Computed values

Q: What does transition-state theory on optB88-vdW//r2SCAN+rVV10 (no better than guessing on published processes) give for the initial uptake of tricarbonyl(trimethylenemethane)ruthenium after the inhibitor aniline (100 Pa; a full layer wherever it stays) on bare Ru(0001) versus amorphous SiO2 with 4.1 F per nm² (precursor at 10 Pa) (remark: r2SCAN+rVV10 missed its lab check on sticking probabilities; first steps on ideal surfaces, not a film's selectivity; one patch of a glass that a learned potential made; the slab has a lower form; this approach missed its lab check on selectivity; uptake on Ru(0001) may be too high; uptake on fluorinated SiO2 may be too low)?
A: The log10 of the uptake rate on Ru(0001) over that on fluorinated SiO2 (150 °C) is 19.2, the log10 of the uptake rate on Ru(0001) over that on fluorinated SiO2 (250 °C) is 16.2 and the log10 of the uptake rate on Ru(0001) over that on fluorinated SiO2 (350 °C) is 14.2.